Computed values

compound & symmetry & method & calculated direct gap E$_g$,dir [eV] \\
\hline
Sn2Ge2Se3Te & Pm & GLLB-SC & 0.958 \\